First-principles data

formula & symmetry & system & functional & remark & result & lab value \\
\hline
LuAcWO$_6$ & No. 11 & - & r²SCAN & - & magnetic moment per atom 0.00 Bohr magnetons per atom & - \\
Ba$_2$RuH$_6$ & No. 225 & - & GGA-PBE & - & calculated E$_g$ 1.83 eV & - \\
TlHg2SbTe4 & P-3m1 & - & r²SCAN+rVV10 & - & calculated density 7.51 g/cm^3; energy above the convex hull of competing phases 27 meV atom⁻¹; E$_{coh}$ 2.26 eV per atom & - \\
double perovskite Ca$_2$AlTaO$_6$ & - & - & GGA-PBE & - & magnetic moment per atom 0.00 Bohr magnetons per atom & - \\
ReB & No. 187 & - & r²SCAN & - & magnetic moment per atom 0.00 Bohr magnetons per atom & - \\
KAgTe & P-6m2 & - & r²SCAN+rVV10 & - & calculated E$_g$ 0.71 eV & - \\
LiCuZr$_2$S$_4$ & No. 10 & - & r²SCAN & - & calculated density 4.62 g/cm^3; energy above the convex hull of competing phases 108 meV atom⁻¹; E$_{coh}$ 5.05 eV per atom; electronic density of states at the Fermi level N(E$_F$) 0.33 per eV per atom & - \\
PtRuF$_6$ & No. 148 & - & r²SCAN & - & calculated density 6.47 g/cm^3; energy above the convex hull of competing phases 84 meV atom⁻¹; E$_{coh}$ 3.74 eV per atom & - \\
Na$_6$BiAs & No. 187 & - & HSE & - & calculated direct band gap 0.27 eV; calculated density 3.15 g/cm^3; energy above the convex hull of competing phases 16 meV atom⁻¹ & - \\
MnPdF$_6$ & No. 14 & - & r²SCAN+U & - & calculated density 4.40 g/cm^3; energy above the convex hull of competing phases 5 meV atom⁻¹ & - \\
Li$_2$ZnBe$_2$Se$_4$ & No. 115 & - & r²SCANh & - & calculated direct band gap 3.36 eV; calculated density 4.17 g/cm^3 & - \\
AgMnF3 & R-3 & - & r²SCAN+U & the magnetic order is undecided & maximum atomic magnetic moment μ$_{max}$ 4.24 Bohr magnetons; magnetic polarization J 0.79 T; energetic preference for ferromagnetism over the lowest-lying alternative ordering -0.2 meV per magnetic atom & - \\
NiIr2 & P4/mmm & - & r²SCAN & - & volume per atom 13.0 A^3/atom & - \\
Fe$_4$SiP & No. 174 & - & r²SCAN & - & maximum atomic magnetic moment μ$_{max}$ 2.45 Bohr magnetons; magnetic polarization J 1.36 T; absolute DOS spin polarization at E$_F$ 55 %; energetic preference for ferromagnetism over the lowest-lying alternative ordering 32 meV per magnetic atom & - \\
LuCoTe & F-43m & - & r²SCAN & - & volume per atom 19.5 A^3/atom & - \\
K$_2$NiCoCl$_6$ & No. 123 & - & r²SCAN+U+rVV10 & - & enthalpy of formation -1.51 eV per atom & - \\
LaAu$_2$Ga$_2$ & No. 129 & non-spin-polarized & r²SCAN & - & calculated density 10.72 g/cm^3; E$_{coh}$ 4.05 eV per atom; electronic density of states at the Fermi level N(E$_F$) 0.54 per eV per atom & - \\
LiAgBe$_4$ & No. 216 & - & r²SCAN & - & calculated density 4.15 g/cm^3; energy above the convex hull of competing phases 9 meV atom⁻¹; E$_{coh}$ 3.32 eV per atom; electronic density of states at the Fermi level N(E$_F$) 0.16 per eV per atom & - \\
CsHgInF$_6$ & No. 47 & - & r²SCAN & - & calculated density 4.86 g/cm^3; energy above the convex hull of competing phases 55 meV atom⁻¹; E$_{coh}$ 3.43 eV per atom & - \\
HgLi$_2$SBr$_2$ & Cmc2$_1$, orthorhombic & - & r²SCAN+rVV10 & - & enthalpy of formation -1.21 eV per atom & - \\
BaMn$_2$Cu$_2$Sb$_3$ & No. 99 & - & r²SCAN & - & volume per atom 24.2 A^3/atom & - \\
enargite Cu$_3$AsS$_4$ & - & - & HSE & - & calculated E$_g$ 0.95 eV & band gap = 1.28 eV (enargite) \\
GdTcO$_4$I$_2$ & No. 119 & - & r²SCAN+rVV10 & - & maximum atomic magnetic moment μ$_{max}$ 6.91 Bohr magnetons; magnetic polarization J 0.00 T; energetic preference for ferromagnetism over the lowest-lying alternative ordering -1 meV per magnetic atom & - \\
Ta$_4$WPt$_2$Ge & No. 140 & - & r²SCAN & - & modulus of rigidity (G) 78 GPa; modulus of elasticity 211 GPa & - \\